Calculated properties

ωB97M-V/SMD//B3LYP-D4 run on Si-N bond scission by aqueous H3PO4 in Si(NH2)3-NHSiH3 (a model cluster for Si3N4), 1 M etchant, 3 more waters treated explicitly, associative channel (remark: this method missed its lab check) finished: third-intermediate (adduct) electronic energy relative to the reactants at infinite separation = -123.6 kJ mol⁻¹, electronic energy of the fourth transition state relative to the separated reactants (2 H transfers) = -97.8 kJ/mol, electronic energy of INT4 (adduct) relative to the separated reactants = -135.3 kJ mol⁻¹, electronic energy of the 5th TS (Si-N bond breaks) minus the sum of the electronic energies of the isolated reactants = -99.9 kJ mol⁻¹, E_el(product complex) − E_el(separated reactants) = -181.6 kJ mol⁻¹
HISS + transition-state theory with r2SCAN prefactors run on missing oxygen atom in amorphous In-Ga-Zn oxide with In, Ga and Zn in the atomic ratio 4:2:3, 168-atom model no. 5 (remark: a learned potential made the glass; not checked against measurements) finished: activation energy of the defect diffusion coefficient, charge +2, 100–400 °C = 1.73 eV, log10 of the Arrhenius prefactor of the diffusivity in cm²/s for charge +2 between 100 and 400 °C = -0.6
r2SCAN on r2SCAN+rVV10 geometries run on SiN:H (Si-rich, amorphous, H content 13 at.%, model Si52N56H16), reaction Si-N + H2O → Si-OH + H-N of one molecule with one Si-N bond, one representative bond, length 1.75 Å, reacting Si center with 1 H and 3 N neighbors, departing N with 3 Si at 108° and 125° relative to the bond (remark: the same calculation in r2SCAN+rVV10 missed its lab check on reaction energies; the glass is a bond-switching model; the attacked bond doesn't fully break) finished: E(product) − E(empty glass) − E(free molecule) = 1.15 eV
LAK + defect scattering theory run on ScAl3 (space group Pm-3m, No. 221), zinc-on-scandium substitution (ZnSc) (remark: not checked against measurements) finished: dρ_0/dc (c → 0) = 18.2 μΩ cm per at.%
r2SCAN+rVV10 run on bare Mo(110) surface, tetrakis(dimethylamido)hafnium adsorbed on a full inhibitor layer of pyridine (bound by pyridine → C5H4N* + ½ H2; 4.6 per nm²), 1.54 nm² supercell finished: d(Hf_mol···H_inh), shortest = 3.06 angstrom, z-position of the precursor Hf relative to the top heavy atom of the undisturbed layer = 3.4 angstrom, net Bader charge of the adsorbed molecule = 0.02 e
LDA run on P42/nmc ZrO2 containing 6.25 cation% Si and non-compensating O vacancies on 3.12% of the O sublattice, σ = 0, single SQS configuration, Zr30Si2O62 (remark: the same calculation in r2SCAN+rVV10 missed its lab check) finished: ΔE relative to the polar Pca2_1 phase = -34.0 meV per formula unit
r2SCAN-D4//ωB97X-D3(BJ) run on the gas-phase dissociation CoH → Co + H (remark: not checked against measurements; the double hybrid and the other functionals disagree) finished: BDE at 0 K = 2.61 eV
rev-vdW-DF2 run on clean Cu2O(111) surface, ordered monolayer of the phosphonic acid C6H6F9O3P (R-PO(OH)2 → RPO3H* + H*, R = 1H,1H,2H,2H-perfluorohexyl, H* on a surface anion), Γ = 2.15 molecules nm⁻², 2/cell (remark: this kind of calculation missed its lab check; such tilts were far too large; a non-stoichiometric surface may be more stable; a proton has passed between the heads, so the equation gives their average form; includes a rearrangement of the surface) finished: average cant angle of the tails, measured from the surface normal = 71 °
scalar-relativistic Hartree-Fock run on an isolated pair of neutral Ca and Fe atoms, lowest electronic state found, relative to the separate atoms (remark: not checked against measurements) finished: potential energy of interaction with the atoms 0.2 Å apart = 9813.9 eV, potential energy of interaction with the atoms 0.25 Å apart = 6104.5 eV, potential energy of interaction with the atoms 0.3 Å apart = 3936.9 eV, potential energy of interaction with the atoms 0.35 Å apart = 2634.2 eV, potential energy of interaction with the atoms 0.4 Å apart = 1837.3 eV, potential energy of interaction with the atoms 0.45 Å apart = 1333.5 eV
r2SCAN run on amorphous In-Zn oxide (In:Zn = 1:3), O atom (bonded to 4 Zn; 2.65 Å from the defect) at interstitial H (charge +1; as a hydroxyl; nearest metals Zn at 2.3 Å, Zn at 2.4 Å, Zn at 2.4 Å, Zn at 2.6 Å and Zn at 2.6 Å) (remark: such values missed their lab check; a learned potential made the glass) finished: ¹⁷O quadrupole coupling constant (C_Q) = 3.89 MHz, electric-field-gradient (EFG) asymmetry η = 0.48
optB88-vdW//rev-vdW-DF2 run on PH3 adsorbed on Si-terminated Mo3Si(110) (remark: the same calculation in rev-vdW-DF2 missed its lab check) finished: E_ads (negative if bound) = -1.31 eV
LAK on r2SCAN geometries run on non-crystalline In–Ga–Zn oxide with [In]:[Ga]:[Zn] = 3:1:2, O atom (bonded to 4 In at 2.15 to 2.34 Å), sample 7, generated by quenching, no defect introduced (remark: such values missed their lab check; a learned potential made the glass) finished: ¹⁷O quadrupole coupling constant (C_Q) = -1.53 MHz